At the r2SCAN with spin–orbit coupling level, electrons in Zn2GeS4 (space group I-42m) shows a S at carrier concentration 1e+18 cm⁻³ and T = 300 K of -416 uV/K, a S at carrier concentration 1e+19 cm⁻³ and T = 300 K of -243 uV/K, a S at carrier concentration 1e+20 cm⁻³ and T = 300 K of -142 uV/K and a S at carrier concentration 1e+21 cm⁻³ and T = 300 K of -63 uV/K. According to r2SCAN with spin–orbit coupling, hole-type charge carriers in LaMoN$_3$ (space group R3c, no. 161) (remark: The undoped crystal's own electrons and holes change the coefficient by 10 μV/K or more up to 10¹⁸ per cm³ at 900 K, and the second set's often at heavier doping and lower temperature too. Those values hang on the gap, and on giving electrons and holes the same relaxation time. r2SCAN usually makes a gap too narrow. HSE06 gives these bands a gap of 1.91 eV) has a S at carrier concentration 1e+18 cm⁻³ and T = 300 K of 626 uV/K, a S at carrier concentration 1e+19 cm⁻³ and T = 300 K of 429 uV/K, a S at carrier concentration 1e+20 cm⁻³ and T = 300 K of 236 uV/K and a S at carrier concentration 1e+21 cm⁻³ and T = 300 K of 87 uV/K. According to r2SCAN with spin–orbit coupling, holes in SrAl2Sb2 (space group R-3m) (remark: The undoped crystal's own electrons and holes change the coefficient by 10 μV/K or more up to 10¹⁸ per cm³ at 300 K, up to 10¹⁹ at 600 K and up to 10¹⁹ at 900 K, and the second set's often at heavier doping and lower temperature too. Those values, of which some even have their sign reversed, hang on the gap, and on giving electrons and holes the same relaxation time. r2SCAN usually makes a gap too narrow. HSE06 gives these bands a gap of 0.29 eV) has a S at carrier concentration 1e+18 cm⁻³ and T = 300 K of 96 uV/K, a S at carrier concentration 1e+19 cm⁻³ and T = 300 K of 114 uV/K and a S at carrier concentration 1e+20 cm⁻³ and T = 300 K of 36 uV/K. According to r2SCAN with spin–orbit coupling, conduction electrons in Mg$_2$Rh$_5$AlB$_2$ (space group P4/mbm, no. 127) (remark: The undoped crystal's own electrons and holes change the coefficient by 10 μV/K or more up to 10²¹ per cm³ at 300 K, up to 10²¹ at 600 K and up to 10²¹ at 900 K, and the second set's often at heavier doping and lower temperature too. Those values, of which some even have their sign reversed, hang on the overlap, and on giving electrons and holes the same relaxation time. r2SCAN can close a real gap) has a S at carrier concentration 1e+18 cm⁻³ and T = 300 K of 9 uV/K, a S at carrier concentration 1e+19 cm⁻³ and T = 300 K of 9 uV/K, a S at carrier concentration 1e+20 cm⁻³ and T = 300 K of 9 uV/K and a S at carrier concentration 1e+21 cm⁻³ and T = 300 K of 10 uV/K. At the HSE06 with spin–orbit coupling level, hole-type charge carriers in ordered Ba$_{0.25}$Sr$_{0.75}$ZrO$_3$ (space group Pm, no. 6) shows a S at carrier concentration 1e+18 cm⁻³ and T = 300 K of 753 uV/K, a S at carrier concentration 1e+19 cm⁻³ and T = 300 K of 554 uV/K, a S at carrier concentration 1e+20 cm⁻³ and T = 300 K of 359 uV/K and a S at carrier concentration 1e+21 cm⁻³ and T = 300 K of 179 uV/K. At the r2SCAN+U with spin–orbit coupling level, hole-type charge carriers in NiO$_2$ (space group R$\bar{3}$m, no. 166) (remark: The undoped crystal's own electrons and holes change the coefficient by 10 μV/K or more up to 10¹⁸ per cm³ at 900 K, and the second set's often at heavier doping and lower temperature too. Those values hang on the gap, and on giving electrons and holes the same relaxation time. HSE06 gives these bands a gap of 2.56 eV) shows a S at carrier concentration 1e+18 cm⁻³ and T = 300 K of 785 uV/K, a S at carrier concentration 1e+19 cm⁻³ and T = 300 K of 586 uV/K, a S at carrier concentration 1e+20 cm⁻³ and T = 300 K of 388 uV/K and a S at carrier concentration 1e+21 cm⁻³ and T = 300 K of 192 uV/K. According to r2SCAN with spin–orbit coupling, conduction electrons in Na$_2$S$_4$O$_6$·2H$_2$O (space group C2, no. 5) has a S at carrier concentration 1e+18 cm⁻³ and T = 300 K of -690 uV/K, a S at carrier concentration 1e+19 cm⁻³ and T = 300 K of -492 uV/K, a S at carrier concentration 1e+20 cm⁻³ and T = 300 K of -292 uV/K and a S at carrier concentration 1e+21 cm⁻³ and T = 300 K of -78 uV/K. At the HSE06 with spin–orbit coupling level, conduction electrons in Na$_4$SnO$_3$ (space group Cc, no. 9) shows a S at carrier concentration 1e+18 cm⁻³ and T = 300 K of -576 uV/K, a S at carrier concentration 1e+19 cm⁻³ and T = 300 K of -378 uV/K, a S at carrier concentration 1e+20 cm⁻³ and T = 300 K of -181 uV/K and a S at carrier concentration 1e+21 cm⁻³ and T = 300 K of -38 uV/K. At the r2SCAN with spin–orbit coupling level, hole-type charge carriers in O3-NaScO$_2$ shows a S at carrier concentration 1e+18 cm⁻³ and T = 300 K of 695 uV/K, a S at carrier concentration 1e+19 cm⁻³ and T = 300 K of 498 uV/K, a S at carrier concentration 1e+20 cm⁻³ and T = 300 K of 309 uV/K and a S at carrier concentration 1e+21 cm⁻³ and T = 300 K of 150 uV/K. At the r2SCAN with spin–orbit coupling level, electrons in CaCO3-IIIb (space group P-1) shows a S at carrier concentration 1e+18 cm⁻³ and T = 300 K of -667 uV/K, a S at carrier concentration 1e+19 cm⁻³ and T = 300 K of -469 uV/K, a S at carrier concentration 1e+20 cm⁻³ and T = 300 K of -274 uV/K and a S at carrier concentration 1e+21 cm⁻³ and T = 300 K of -106 uV/K. According to r2SCAN with spin–orbit coupling, conduction electrons in CaO$_2$ (space group I4/mmm, no. 139) has a S at carrier concentration 1e+18 cm⁻³ and T = 300 K of -648 uV/K, a S at carrier concentration 1e+19 cm⁻³ and T = 300 K of -451 uV/K, a S at carrier concentration 1e+20 cm⁻³ and T = 300 K of -260 uV/K and a S at carrier concentration 1e+21 cm⁻³ and T = 300 K of -114 uV/K. According to HSE06 with spin–orbit coupling, conduction electrons in Ge$_3$Te$_2$Se (space group P$\bar{3}$m1, no. 164) has a S at carrier concentration 1e+18 cm⁻³ and T = 300 K of -370 uV/K, a S at carrier concentration 1e+19 cm⁻³ and T = 300 K of -227 uV/K, a S at carrier concentration 1e+20 cm⁻³ and T = 300 K of -142 uV/K and a S at carrier concentration 1e+21 cm⁻³ and T = 300 K of -81 uV/K. According to HSE06 with spin–orbit coupling, holes in ZnGaPS (space group R3m) has a S at carrier concentration 1e+18 cm⁻³ and T = 300 K of 463 uV/K, a S at carrier concentration 1e+19 cm⁻³ and T = 300 K of 277 uV/K, a S at carrier concentration 1e+20 cm⁻³ and T = 300 K of 131 uV/K and a S at carrier concentration 1e+21 cm⁻³ and T = 300 K of 40 uV/K. At the r2SCAN with spin–orbit coupling level, hole-type charge carriers in ilmenite-type CdSnO$_3$ shows a S at carrier concentration 1e+18 cm⁻³ and T = 300 K of 816 uV/K, a S at carrier concentration 1e+19 cm⁻³ and T = 300 K of 618 uV/K, a S at carrier concentration 1e+20 cm⁻³ and T = 300 K of 420 uV/K and a S at carrier concentration 1e+21 cm⁻³ and T = 300 K of 224 uV/K. At the r2SCAN with spin–orbit coupling level, conduction electrons in ordered ZrSe$_{0.5}$S$_{1.5}$ (space group C2/m, no. 12) (remark: The undoped crystal's own electrons and holes change the coefficient by 10 μV/K or more up to 10¹⁸ per cm³ at 900 K, and the second set's often at heavier doping and lower temperature too. Those values hang on the gap, and on giving electrons and holes the same relaxation time. r2SCAN usually makes a gap too narrow. HSE06 gives these bands a gap of 1.26 eV) shows a S at carrier concentration 1e+18 cm⁻³ and T = 300 K of -536 uV/K, a S at carrier concentration 1e+19 cm⁻³ and T = 300 K of -340 uV/K, a S at carrier concentration 1e+20 cm⁻³ and T = 300 K of -164 uV/K and a S at carrier concentration 1e+21 cm⁻³ and T = 300 K of -45 uV/K. According to r2SCAN with spin–orbit coupling, holes in NbSiAs (space group P4/nmm) (remark: The undoped crystal's own electrons and holes change the coefficient by 10 μV/K or more up to 10²¹ per cm³ at 300 K, up to 10²¹ at 600 K and up to 10²¹ at 900 K, and the second set's often at heavier doping and lower temperature too. Those values, of which some even have their sign reversed, hang on the overlap, and on giving electrons and holes the same relaxation time. r2SCAN can close a real gap. HSE06 gives these bands no gap) has a S at carrier concentration 1e+18 cm⁻³ and T = 300 K of 4 uV/K, a S at carrier concentration 1e+19 cm⁻³ and T = 300 K of 4 uV/K, a S at carrier concentration 1e+20 cm⁻³ and T = 300 K of 8 uV/K and a S at carrier concentration 1e+21 cm⁻³ and T = 300 K of 17 uV/K.